Calculated properties

r²SCAN+U predicts that W2O2(PO4)(P2O7) [P21/c] has a conduction-band effective mass of 7.30 m0. r²SCAN+rVV10 gives PaS2Br2 [C2/m] a magnetization of 0.079 T. r2SCAN gives Y12Ni5Sn [Immm] a compression modulus of 59 GPa. r²SCAN+rVV10 predicts that KIrH2Cl8 [P-1] has a modulus of the Ir atomic spin moment with SO coupling of 0.70 μ_B. r2SCAN predicts that Sr3Mg7Ga4 [C2/m] has a width of the photon-energy range with hyperbolic dispersion of 0.00 eV and a mean ε2 over 800–2500 nm (interband only, no Drude term) of 42. r²SCAN+rVV10 gives LaSbTe [I4/mmm] a 5d orbital population per La atom (occupied states) of 2.0, a 4f orbital population per La atom (occupied states) of 0.2, a barycentre of the filled part of the La 4f band referenced to the Fermi energy of -1.39 eV, a 5s orbital population per Sb atom (occupied states) of 1.7, a barycentre of the filled part of the Sb 5s band referenced to the Fermi energy of -8.97 eV and a 5p orbital population per Sb atom (occupied states) of 3.4. r2SCAN predicts that Ca3Pd2Ag [P4/mmm] has a compression modulus of 53 GPa. r²SCAN+rVV10 gives MgZrSb2 [Imm2] a V_zz(Mg) of -0.94 ×10²¹ V/m², a Mg quadrupolar asymmetry parameter η_Q of 0.73, a magnitude of C_Q(Mg) of 4.51 MHz, a highest Mg NQR frequency of 1.25 MHz, a V_zz(Zr) of -5.13 ×10²¹ V/m² and a Zr quadrupolar asymmetry parameter η_Q of 0.45. r2SCAN gives RuZnSn4 [I4/mcm] a V_zz(Ru) of 0.37 ×10²¹ V/m², a Ru quadrupolar asymmetry parameter η_Q of 0.00, a magnitude of C_Q(Ru) of 4.12 MHz, a highest Ru NQR frequency of 1.24 MHz, a V_zz(Zn) of -7.42 ×10²¹ V/m² and a Zn quadrupolar asymmetry parameter η_Q of 0.00. r2SCAN predicts that NpAsS [P2_1/m] has an elastic tensor component C11 of 141 GPa, an elastic tensor component C12 of 59.1 GPa, an elastic tensor component C13 of 27.5 GPa, an elastic tensor component C22 of 157 GPa, an elastic tensor component C23 of 36.6 GPa and an elastic tensor component C33 of 141 GPa. r2SCAN predicts that VCoNiZn [F-43m] has a wavelength at the reflectance minimum of 570 nm and a reflectivity at the dip of 54 %. r2SCAN predicts that DyPdGe [Imm2] has a Bader partial charge averaged over Dy sites of 1.63 e, a Bader partial charge averaged over Pd sites of -0.99 e and a Bader partial charge averaged over Ge sites of -0.64 e. r2SCAN gives Rb(H2SO4)(HSO4) [P21/c] an electron effective mass at 16° from c* of 0.53 m0, an effective electron mass in the b direction of 0.55 m0 and an effective mass of electrons at an angle of 16° to the crystallographic a axis of 0.56 m0. r2SCAN predicts that LaMg3Ir [P2_1/m] has an imaginary dielectric function ε_2 (interband only) at 0.5 eV of 73, an imaginary dielectric function ε_2 (interband only) at 0.75 eV of 52, an imaginary dielectric function ε_2 (interband only) at 1 eV of 47, an imaginary dielectric function ε_2 (interband only) at 1.25 eV of 36, an imaginary dielectric function ε_2 (interband only) at 1.5 eV of 25 and an imaginary dielectric function ε_2 (interband only) at 2 eV of 18. r2SCAN predicts that Co [P4132] has a Co–Co nearest-neighbor distance of 2.29 Å. r2SCAN predicts that Ca2YAu [P4mm] has a magnetization of 0.038 T and a spin polarization P at the Fermi energy of 41 %. r²SCAN shifted to the HSE06 gap gives YSc3O6 [Ia-3] an energy at which direct absorption first reaches 10 per micrometre of 6.46 eV, an α_direct at λ = 589 nm of 0.00 per μm and an ideal solar cell efficiency for a 0.5 μm thick absorber with direct absorption only of 0.0 %. r2SCAN predicts that Nb4GaB2P [P-6m2] has a 2p orbital population per B atom (occupied states) of 2.4, a barycentre of the filled part of the B 2p band referenced to the Fermi energy of -2.89 eV, a 3p orbital population per P atom (occupied states) of 3.5 and a barycentre of the filled part of the P 3p band referenced to the Fermi energy of -3.89 eV. r2SCAN predicts that PdAg4Sn [C2/m] has a reflectivity at 450 nm of 57 %, a reflectivity at 550 nm of 58 %, a reflectivity at 633 nm of 71 % and a reflectivity at 650 nm of 73 %. r2SCAN gives La12AgAl3 [P4/mmm] a 5d orbital population per La atom (occupied states) of 2.3, a barycentre of the filled part of the La 5d band referenced to the Fermi energy of -1.04 eV, a 4f orbital population per La atom (occupied states) of 0.1, a barycentre of the filled part of the La 4f band referenced to the Fermi energy of -0.77 eV, a 4d orbital population per Ag atom (occupied states) of 9.8 and a barycentre of the filled part of the Ag 4d band referenced to the Fermi energy of -4.47 eV. r2SCAN predicts that CuInGa2 [Cmcm] has an imaginary dielectric function ε_2 (interband only) at 3 eV of 8.6 and an imaginary dielectric function ε_2 (interband only) at 5 eV of 3.5. r2SCAN predicts that ScNi2Ga2 [I4/mmm] has a N(E_F) of 0.62 per eV per atom. r²SCAN+U shifted to the HSE06 gap gives NiCr2O4 [I4_1/amd] an energy at which direct absorption first reaches 1 per micrometre of 3.39 eV, a calculated E_onset − E_g of 0.17 eV, an energy at which direct absorption first reaches 10 per micrometre of 3.97 eV, an α_direct at λ = 589 nm of 0.00 per μm and an ideal solar cell efficiency for a 0.5 μm thick absorber with direct absorption only of 1.8 %. r2SCAN predicts that Cs2PuF6 [P-3m1] has an on-site magnetic moment m_Pu of 3.51 μ_B.